DFT results

Cs2Pb2Cl3Br3 in No. 47, ε_[010] = +2.4%, uniaxial; DFT (PBEsol); volume per atom 39 A^3/atom
In6AsSb5 in No. 8; MACE-MPA-0 (machine-learned potential); volume per atom 35 A^3/atom